Crystal, Space group, Theory, V/N [Å³ per atom]
orthorhombic Co4NiRh, "Amm2, No. 38", r2SCAN, 11.3
tetragonal K4Cu3Cl8, "I4/mmm, No. 139", r2SCAN+rVV10, 26.3
Tl3TaTe4, I-43m, PBE, 38.0
tetragonal Rb2SnBr5Cl, "I4mm, No. 107", vdW-DF3-opt2, 32.2